When BaSrPd2P2 in P-3m1, #164 is calculated with MS2, the density of states within about 0.4 eV of the Fermi level is 0.472 states/eV per atom.
We ran SOGGA on La2IrAu3Al4 in C222, #21 and found that its density of states within about 0.4 eV of the Fermi level is 0.583 states/eV per atom.
We ran LDA on the (110) rock-salt AgBr surface (14.0 Å film) and found that its electron affinity is 5.3 eV. In experiments on AgBr (Fm-3m), the electron affinity is 3.5 eV (p-type).
We ran HSE06 on the (110) L21 NbNi2Sn surface (6.5 Å film) and found that its density of states within about 0.2 eV of the Fermi level is 0.675 states/eV per atom.
We ran r²SCAN on the (10-10) W2Fe3Si surface in P6_3/mmc, #194 (8.1 Å film) and found that its net moment is 1.3 μB/atom.
We ran PET-MAD-S 1.6 (machine-learned potential) on a neutral P-on-Pt antisite (site 3 of 3) in Pt8In2P in P4/mmm (33-atom cell, from the pure elements) and found that its defect formation energy is 1.6 eV.
We ran r²SCAN on the (100) surface of KNaLaNbO5 in P4/nmm (11.5 Å film) and found that its electron affinity is 1.0 eV.
When Ru2Ni3AlSi4 in Cmmm is calculated with r²SCAN, the density is 7.364 g/cm³, the mean distance to the nearest neighbour is 2.417 Å, the lattice constant a is 4.025 Å, the lattice constant b is 20.06 Å, the lattice constant c is 2.890 Å and the mean distance from Al to its 14 nearest neighbours is 2.628 Å.
When SrRuZnP in P4/nmm, #129 is calculated with r²SCAN+rVV10, the density of states within about 0.4 eV of the Fermi level is 0.410 states/eV per atom.
We ran r²SCAN+rVV10 on the (110) PbSnSTe surface in P2_1/m, #11 (11.0 Å film) and found that its ionization energy is 4.6 eV.
When NaAuGe in Imm2, #44 is calculated with r²SCAN, the density of states within about 0.4 eV of the Fermi level is 0.271 states/eV per atom.
We ran HSE06 on a (110) film of SnAu (about 15 Å thick, with In for the outermost Sn) and found that its work function is 4.3 eV.
When the (110) Ba2CaFeO6 surface in Fm-3m, #225 (11.5 Å film) is calculated with r²SCAN, the calculated band gap is 0.0 eV.
When a neutral Sc-on-Br antisite in Fr2ScTlBr6 in Fm-3m (30-atom cell) is calculated with HSE06, the calculated widest gap near the Fermi level is 2.179 eV, the calculated gap between filled and empty levels is 0.813 eV, the net spin moment of the cell is 4 μB and the largest spin moment on one atom is 1.083 μB.
We ran r²SCAN on Zn_Ge[0] (4-fold site) in Ba2ZnGa4Ge3 in P-4m2, #115 (30-atom cell) and found that its density of states within about 0.4 eV of the Fermi level is 0.276 states/eV per atom.
When the (010) CdSiN2 surface in Pna2_1, #33 (10.0 Å film) is calculated with r²SCAN, the surface energy is 1.9 J/m2.
When the (110) surface of Ca4Au5In in P4/mmm (10.1 Å film) is calculated with HISS, the calculated band gap is 0.0 eV.
We ran r²SCAN on MnCr3Pt12 in Im-3m, #229 and found that its energy of formation is -0.4 eV/atom.
We ran r²SCAN+rVV10 on Cu_Te[0] in Cu3VSe2Te2 in Cmm2, #35 (32-atom cell) and found that its net spin moment of the cell is 1 μB and its largest spin moment on one atom is 0.943 μB.
When Cd_Mg (site 1 of 5) in Mg15Y in P-6m2, #187 (1 in 45) is calculated with SG4, the substitution energy is -0.2 eV.
We ran r²SCAN on the (100) surface of YCuBC in P4/nmm (5.3 Å film) and found that its density of states within about 0.2 eV of the Fermi level is 0.214 states/eV per atom.
When the (11-20) surface of Zr2Zn2GaAl in P-6m2 (8.5 Å film) is calculated with rev-vdW-DF2, the density of states within about 0.2 eV of the Fermi level is 0.626 states/eV per atom.
We ran HSE06 on In_Al[0] in HfZrInAl in P4mm, #99 (32-atom cell) and found that its density of states within about 0.4 eV of the Fermi level is 0.517 states/eV per atom.
We ran r²SCAN on the (100) surface of ScNi2Al2 in P4/nmm (3.8 Å film) and found that its density of states within about 0.2 eV of the Fermi level is 0.642 states/eV per atom.
We ran PBEsol+DMFT on V2FePt5 in Cmmm, #65 and found that its largest lasting moment of a d shell in the paramagnet is 2.315 μB and its largest instantaneous moment of a d shell is 2.617 μB.
When Pt4Se6TeS in Cm is calculated with rev-vdW-DF2, the mean distance from Te to its 3 nearest neighbours is 2.655 Å and the mean distance from S to its 3 nearest neighbours is 2.443 Å.
When O_N (site 3 of 3) in ordered In0.8Al0.2N in I-4m2, #119 (1 in 25) is calculated with HSE06, the calculated widest gap near the Fermi level is 0.781 eV and the calculated gap between filled and empty levels is 0.000 eV.
When Nb5VIrAu in Pmm2 is calculated with PBEsol, the longitudinal speed of sound in a polycrystal is 5.489 km/s, the transverse speed of sound in a polycrystal is 2.841 km/s and the elastic Debye temperature is 372.2 K.
When the (11-20) Ag6TeO6 surface in R-3, #148 (10.3 Å film) is calculated with HSE03, the calculated smallest direct gap is 1.307 eV.
We ran PBEsol+DMFT on VPtSe4 in C2/m, #12 and found that its largest lasting moment of a d shell in the paramagnet is 1.116 μB, its largest instantaneous moment of a d shell is 2.013 μB and its mass enhancement of the quasiparticles is 2.886.
When the (101) surface of Ca5Pd4Ag in P4/mmm (13.7 Å film) is calculated with r²SCAN, the surface energy is 1.2 J/m2.
We ran r²SCAN on Bi_Zn (site 1 of 2) in black ZnP2 (1 in 16) and found that its lattice constant a is 8.853 Å, its lattice constant b is 7.325 Å, its lattice constant c is 7.644 Å, its mean distance from the doped site to its 4 nearest neighbours is 2.704 Å and its change in volume per atom is 2.646 %.